Calculated properties

| Formula | Case | Method | Remark | Total spin moment in charge state 0 [Bohr magnetons] |
|---|---|---|---|---|
| Al on Si's site with added H near the interface of nitrided SiO2 on the polar faces of 4H-SiC | 3.1 Å into the 4H-SiC from interface 1, the Si face, (0001), of 4H-SiC against nitrided SiO2 | hybrid DFT (HSE06) | one site in one model | 0.00 |